First-principles data

Zr2VAlN2 [Imm2] by GGA-PBEsol (remark: without LO-TO splitting) => highest phonon wavenumber at q = 0 (without LO–TO splitting) 694 cm⁻¹
KNaTa2O6 [#225], -1.5% biaxial strain parallel to (001) by HSE06+BSE => E_B of the lowest-lying direct exciton 0.469 eV, n at 589 nm including e–h interaction 2.306